DFT results

Crystal; Symmetry; Functional; Magnetic moment [μB per atom]
trigonal manganese palladium aluminum boride MnPd4AlB2; No. 164; DFT-r2SCAN; 0.0
tetragonal SrMgAsF; No. 129; r2SCAN+rVV10; 0.0